Simulation summary

rhombohedral Ag$_3$BO$_3$ [R32, no. 155]
functional: HSE06
calculated band gap: 0.00 eV

hexagonal ScNb$_3$S$_6$ [P6$_3$22, no. 182]
functional: HSE06
calculated band gap: 0.72 eV

FeCo2 [P-3m1]
functional: r2SCAN
calculated band gap: 0.00 eV

CaAlGe [P63/mmc]
functional: r2SCAN
calculated band gap: 0.00 eV

rhombohedral LaTiO$_3$ [R$\bar{3}$c, no. 167]
functional: HSE06
calculated band gap: 1.91 eV
experiment: LaTiO3 (phase not stated): band gap 0.2 eV (Mott insulating phase, approximate)

Pd5Pt [C2/m]
functional: HSE06
calculated band gap: 0.00 eV

TiV2Sn [Ama2]
functional: HSE06
calculated band gap: 0.00 eV

low-temperature GeS$_2$ [Fdd2, no. 43]
functional: HSE06
calculated band gap: 3.53 eV
experiment: GeS2 (phase not stated): band gap 3.4 eV

monoclinic SrSn$_2$F$_6$ [C2/c, no. 15]
functional: HSE06
calculated band gap: 4.49 eV

monoclinic SrB$_2$O$_4$ [Cc, no. 9]
functional: HSE06
calculated band gap: 7.48 eV

trigonal MgIn$_6$Sn$_2$ [P$\bar{3}$m1, no. 164]
functional: r2SCAN
calculated band gap: 0.00 eV

rhombohedral Ca$_2$LaBiO$_6$ [R$\bar{3}$, no. 148]
functional: HSE06
calculated band gap: 3.91 eV

La3Ga2Si2 [C2/m]
functional: r2SCAN
calculated band gap: 0.00 eV

cubic LiThPdIn [F$\bar{4}$3m, no. 216]
functional: r2SCAN
calculated band gap: 0.36 eV

MgS [Pmmn]
functional: HSE06
calculated band gap: 4.44 eV

tetragonal YSc$_3$Mg$_4$ [P4/mmm, no. 123]
functional: r2SCAN
calculated band gap: 0.00 eV